Calculated properties

Calculations on water attack on cluster-modeled SiO₂ (Si(OSiH₃)F₂-OSiH₃) with Si-O bond rupture in aqueous solution (extra explicit H2O: 3, medium: pure water, mechanism: associative) with ωB97M-V/SMD//B3LYP-D4 (remark: this method missed its lab check) yield a reactant complex (RC) electronic energy relative to infinitely separated reactants of -29.4 kJ/mol, an electronic energy of transition state 1 (silicon–oxygen bond formation) referenced to the infinitely separated reactants of -16.8 kJ/mol, an electronic energy of intermediate 1 (adduct) referenced to the infinitely separated reactants of -33.6 kJ/mol, a ΔE_elec of the H-transfer transition state TS2 vs. separated reactants of -19.0 kJ/mol, an electronic energy ΔE of intermediate 2 (adduct) referenced to the free reactants of -32.7 kJ/mol and a ΔE(TS3, H transfer) relative to isolated reactants of -13.8 kJ/mol.
With HSE06 on r2SCAN geometries, we obtain for crystalline germanium (Fd-3m) with 3.4×10²⁰ cm⁻³ of antimony impurities occupying 0.781% of the lattice sites (neutral dopants in a periodic supercell, undoped r2SCAN lattice parameters, without SOC, CBM taken at L) (remark: this method missed its lab check; the band edge that is followed isn't the host's outermost in this method) a computed change in Eg with doping (host-like valence edge to host-like conduction edge) of -0.015 eV.
With HSE06 on r2SCAN geometries, we obtain for an extra Li atom in amorphous Zn2SiO4 (Fermi level at mid-gap) (remark: not checked against measurements; a learned potential made the glass) a preferred charge state of 1 e.
With HSE06 ΔSCF, we obtain for the mean line of the regular O atoms inside the amorphous Al2O3 in a stack of amorphous Al₂O₃ on cubic bixbyite In₂O₃(001) (remark: one small model of the interface; includes this model's interface dipole) a core-level O 1s binding energy (from the valence band maximum of bixbyite In2O3, calibrated to one measured line) of 528.22 eV.